Calculated properties

AgMgGaSe3 (Cm, #8) by HSEsol -> net spin moment 0.0 μB per atom
Hg2In3 (I-43d) by r2SCAN, from the optical spectrum -> free-carrier plasma energy 3.60 eV
Cs2HfF6(0001) (P-3m1, #164) by DFT-r2SCAN -> surface energy γ 0.2 J/m2
FeTaO4(0 1 1) (P21/c, #14) by r2SCAN+U -> surface energy γ 0.8 J/m2
YTe3 (P21/m, #11) by r2SCAN+rVV10 -> mass density 6.01 g/cm3, decomposition energy (negative if stable) 132 meV atom⁻¹, cohesive energy (E_coh) 3.92 eV per atom, density of states at the Fermi energy 0.48 per eV per atom
Fe2CoP6(2 0 -3) (P-1, #2), spin polarization neglected by DFT-r2SCAN -> surface energy γ 1.5 J/m2
delafossite CuAlO2 (R-3m, #166) by DFT-r2SCAN -> absolute ratio of negative- to positive-Grüneisen mode contributions to thermal expansion at room temperature, calculated with r²SCAN 0.00 %, r2SCAN full-QHA average linear CTE at room temperature 6.6 ppm/K; vs measured: linear thermal expansion coefficient = 11.2 10⁻⁶/K (delafossite, along a, 298 to 1273 K)
Sr2AlSbO6 (Fm-3m, #225) by DFT-r2SCAN -> CB to CB+1 separation ΔE at the CBM k-point 2.94 eV, minimum energy spacing between the highest and second-highest valence bands near the band edge 0.00 eV, hole effective mass in the lightest direction 1.71 mₑ, mh* along the heaviest direction 1.71 mₑ, splitting between the spin-up and spin-down valence band maxima 0.00 eV, separation ΔE between the top valence band and the next lower band at the hole band edge 0.00 eV